First-principles data

Task: estimate the B3LYP-D4/C-PCM result for Ge-N scission by OH⁻ at an oxidized Ge nitride surface (aqueous, cluster model GeF₃-NHGe(OH)₃) (associative pathway, 3 additional explicit waters, etchant concentration 1 mol/L) (remark: this method missed its lab check).
Answer: Gibbs energy rise at 25 °C (between the two points that set ωB97M-V's barrier) 41.6 kJ/mol